crystal  symmetry  system  measured  theory  remark  result
ZnPb2SnTe4  P2/m  -  -  SevenNet-l3i5 (machine-learned potential)  without LO-TO splitting  highest Γ-point phonon frequency 118 cm^-1
SbTaO4  Pnc2  -  SbTaO4 (stibiotantalite, Pna21): density 7.53 g/cm³ (calculated from X-ray cell)  HSE06  -  lattice constant a 5.406 Å; lattice parameter b 5.289 Å; c-axis lattice parameter 5.678 Å; mass per unit volume 7.502 g/cm³; average nearest-neighbor distance ⟨dNN⟩ 1.927 Å; average distance from Sb to its 2 nearest neighbors 2.023 Å
TaVCu6Zn4  I4/mmm  at 10 GPa  -  AM05  -  DOS within ~0.4 eV of EF 0.470 states/eV per atom
Y2S2Se  Immm  [010]–[100] shear strain: +4.5%  -  PET-OMAD-S (machine-learned potential)  without LO-TO splitting  highest Γ-point phonon frequency 302 cm^-1
LaPtI  P-3m1  -  -  MACE-MPA-0+D3(BJ) (machine-learned potential)  -  K0 26 GPa
Ir6Zn3AlGa2  Immm  -  -  r2SCAN  -  DOS within ~0.4 eV of EF 0.261 states/eV per atom; max. Γ phonon freq. (computed cell) 321.7 cm^-1; formation energy referenced to the Fm-3m phases of Ir2ZnGa and Ir2ZnAl -1.610 meV per atom
YVS4  P-1  at 1 GPa  -  DD-RSH-CAM  -  calculated E_gap 2.82 eV
In3GaN4  I-42m  +2% biaxial strain in the (001) plane  -  r2SCAN  -  out-of-plane strain ε⊥ for the (001) orientation -2.683 %